Simulation summary

InAlTeS2 (space group Cm) was studied in rVV10, where its calculated electronic band gap equals 0.3 eV.